DFT results

DFT-PBEsol gives AlAs (space group R-3m) a density of states within about 0.2 eV of the Fermi level of 0.394 states/eV per atom and a mean Fermi velocity of 7.507 10⁵ m/s.

DFT-PBE predicts that a sheet of Hf2TiSe3Te3 (+1.5% biaxial strain in its plane) (remark: doubtful) has a density of states within about 0.2 eV of the Fermi level of 0.221 states/eV per atom.

DFT-PBE gives HfZrN2 (space group P-6m2) a density of states within about 0.2 eV of the Fermi level of 0.270 states/eV per atom and a mean Fermi velocity of 4.615 10⁵ m/s.

DFT-PBE gives Ti (space group Im-3m) a density of states within about 0.2 eV of the Fermi level of 2.306 states/eV per atom and a mean Fermi velocity of 2.973 10⁵ m/s.